Calculated properties

amorphous SiO2 with 4.1 OH per nm², reaction O-[C6H15Si]* + Hf(NMe2)4 → O-Hf(NMe2)3* + [C6H15Si]NMe2 (Hf(NMe2)4 = tetrakis(dimethylamido)hafnium) at a full inhibitor layer of butyl(dimethylamino)dimethylsilane (bound by SiMe2(nBu)(NMe2) + H* → SiC6H15* + C2H7N; 2.1 per nm²), less one molecule per cell,, 1.45 nm² cell by r²SCAN+rVV10 (remark: an unconfirmed saddle; one patch of a glass that a learned potential made; the slab has a lower form) => atoms-in-molecules (AIM) charge of the reacting O atom at the transition state -1.68 e, atoms-in-molecules (AIM) charge of the reacting Si atom at the transition state 2.97 e, atoms-in-molecules (AIM) charge of the reacting Hf atom at the transition state 2.47 e, atoms-in-molecules (AIM) charge of the reacting N atom at the transition state -1.27 e
amorphous Al2O3 surface with an OH density of 7.2 nm⁻², reaction O-H* + Ru(tmm)(CO)3 → O-Ru(CO)3(tmm·H)* (Ru(tmm)(CO)3 = tricarbonyl(trimethylenemethane)ruthenium) at a full inhibitor layer of (dimethylamino)trimethylsilane (bound by SiMe3(NMe2) + H* → SiC3H9* + C2H7N; 2.7 per nm²), cell footprint 1.11 nm² by r²SCAN+rVV10 (remark: one patch of a glass that a learned potential made; the slab has a lower form) => atoms-in-molecules (AIM) charge of the reacting O atom at the transition state -1.61 e, atoms-in-molecules (AIM) charge of the reacting H atom at the transition state 0.29 e, atoms-in-molecules (AIM) charge of the reacting Ru atom at the transition state 0.95 e, atoms-in-molecules (AIM) charge of the reacting C atom at the transition state -0.24 e
amorphous HfO2 surface with an OH density of 6.7 nm⁻², reaction O-H* + MoO2Cl2 → O-MoO2Cl* + HCl at a full inhibitor layer of aniline (bound by aniline + OH* → C6H6N* + H2O; 4.2 per nm²), less one molecule per cell,, cell footprint 1.19 nm² by r²SCAN+rVV10 (remark: one patch of a glass that a learned potential made) => atoms-in-molecules (AIM) charge of the reacting O atom at the transition state -1.17 e, atoms-in-molecules (AIM) charge of the reacting H atom at the transition state 0.47 e, atoms-in-molecules (AIM) charge of the reacting Mo atom at the transition state 2.63 e, atoms-in-molecules (AIM) charge of the reacting Cl atom at the transition state -0.49 e
hydroxylated (-111) surface of monoclinic ZrO2, with 4.5 bridging OH groups per nm², reaction [C4H11O3P]* + Ru(tmm)(CO)3 → [C4H11O3P]Ru(tmm)(CO)2* + CO (Ru(tmm)(CO)3 = tricarbonyl(trimethylenemethane)ruthenium) at a full inhibitor layer of butylphosphonic acid (bound by BuPO3H2 + OH* → PC4H10O3* + H2O; 4.5 per nm²), cell footprint 1.33 nm² by r²SCAN+rVV10 (remark: an unconfirmed saddle; the reference layer relaxed to a lower form) => atoms-in-molecules (AIM) charge of the reacting O atom at the transition state -1.44 e, atoms-in-molecules (AIM) charge of the reacting Ru atom at the transition state 0.83 e, atoms-in-molecules (AIM) charge of the reacting C atom at the transition state 1.19 e
hydroxylated hexagonal La2O3(0001) (10.0 OH nm⁻²), reaction O-H* + O-HfCl3* → (O)2HfCl2* + HCl (later ligand exchange; following O-H* + HfCl4 → O-HfCl3* + HCl; the grafted Hf is bonded to one O and two OH of the surface), cell cross-section 1.20 nm² parallel to the surface by r²SCAN+rVV10 (remark: the saddle may be that of another motion) => Bader partial charge of the reacting oxygen atom at the transition state -1.33 e, Bader partial charge of the reacting hydrogen atom at the transition state 0.33 e, Bader partial charge of the reacting hafnium atom at the transition state 2.54 e, Bader partial charge of the reacting chlorine atom at the transition state -0.31 e
clean TiN (100) facet, reaction [C4H9O3P]H* + MoCl5 → [C4H9O3P]MoCl4* + HCl at a full inhibitor layer of butylphosphonic acid (bound by BuPO3H2 → PC4H10O3* + ½ H2; 5.6 per nm²), less one molecule per cell,, cell footprint 1.78 nm² by r²SCAN+rVV10 (remark: an unconfirmed saddle) => atoms-in-molecules (AIM) charge of the reacting O atom at the transition state -1.47 e, atoms-in-molecules (AIM) charge of the reacting H atom at the transition state 0.41 e, atoms-in-molecules (AIM) charge of the reacting Mo atom at the transition state 1.86 e, atoms-in-molecules (AIM) charge of the reacting Cl atom at the transition state -0.40 e
amorphous Ta2O5 surface with an OH density of 4.7 nm⁻², reaction O-H* + Ru(tmm)(CO)3 → O-Ru(CO)3(tmm·H)* (Ru(tmm)(CO)3 = tricarbonyl(trimethylenemethane)ruthenium) at a full inhibitor layer of butanethiol (bound by BuSH + OH* → C4H9S* + H2O; 3.1 per nm²), cell footprint 1.27 nm² by r²SCAN+rVV10 (remark: one patch of a glass that a learned potential made; the slab has a lower form) => atoms-in-molecules (AIM) charge of the reacting O atom at the transition state -1.13 e, atoms-in-molecules (AIM) charge of the reacting H atom at the transition state 0.25 e, atoms-in-molecules (AIM) charge of the reacting Ru atom at the transition state 0.97 e, atoms-in-molecules (AIM) charge of the reacting C atom at the transition state -0.20 e
bare Pt(111), reaction [C5H7O2]* + Ru(tmm)(CO)3 → [C5H7O2]Ru(tmm)(CO)2* + CO (Ru(tmm)(CO)3 = tricarbonyl(trimethylenemethane)ruthenium) at a full inhibitor layer of acetylacetone (enol) (bound by Hacac → C5H7O2* + ½ H2; 2.4 per nm²), 1.67 nm² cell by r²SCAN+rVV10 (remark: an unconfirmed saddle) => atoms-in-molecules (AIM) charge of the reacting O atom at the transition state -1.21 e, atoms-in-molecules (AIM) charge of the reacting Ru atom at the transition state 0.88 e, atoms-in-molecules (AIM) charge of the reacting C atom at the transition state 1.13 e
Cu2O(100) with bridging OH at an areal density of 5.6/nm², standing in for copper's native oxide, reaction O-H* + MoCl5 → O-MoCl4* + HCl at a full inhibitor layer of aniline (bound by aniline + OH* → C6H6N* + H2O; 4.2 per nm²), cell footprint 1.43 nm² by r²SCAN+rVV10 => atoms-in-molecules (AIM) charge of the reacting O atom at the transition state -1.03 e, atoms-in-molecules (AIM) charge of the reacting H atom at the transition state 0.44 e, atoms-in-molecules (AIM) charge of the reacting Mo atom at the transition state 2.05 e, atoms-in-molecules (AIM) charge of the reacting Cl atom at the transition state -0.43 e
bare Mo(110), reaction [C5H7O2]* + Mo(CO)6 → [C5H7O2]Mo(CO)5* + CO at a full inhibitor layer of acetylacetone (enol) (bound by Hacac → C5H7O2* + ½ H2; 3.3 per nm²), 1.54 nm² cell by r²SCAN+rVV10 (remark: an unconfirmed saddle) => atoms-in-molecules (AIM) charge of the reacting O atom at the transition state -1.22 e, atoms-in-molecules (AIM) charge of the reacting Mo atom at the transition state 1.48 e, atoms-in-molecules (AIM) charge of the reacting C atom at the transition state 1.13 e
amorphous TiO2 with 4.1 OH per nm², reaction O-H* + Ru(EtCp)2 → O-Ru(EtCp)* + EtCpH (Ru(EtCp)2 = bis(ethylcyclopentadienyl)ruthenium) at a full inhibitor layer of trimethoxy(propyl)silane (bound by Si(nPr)(OMe)3 + H* → SiC5H13O2* + CH4O; 2.0 per nm²), 1.46 nm² cell by r²SCAN+rVV10 (remark: an unconfirmed saddle; one patch of a glass that a learned potential made) => atoms-in-molecules (AIM) charge of the reacting O atom at the transition state -1.12 e
native cobalt oxide, modelled as wurtzite CoO(0001) with 5.7 bridging OH/nm², reaction Ru(tmm)(CO)3 → Ru(tmm)(CO)2* + CO (Ru(tmm)(CO)3 = tricarbonyl(trimethylenemethane)ruthenium), cell footprint 1.40 nm² by r²SCAN+rVV10 => atoms-in-molecules (AIM) charge of the reacting O atom at the transition state -1.24 e, atoms-in-molecules (AIM) charge of the reacting Ru atom at the transition state 0.84 e, atoms-in-molecules (AIM) charge of the reacting C atom at the transition state 0.95 e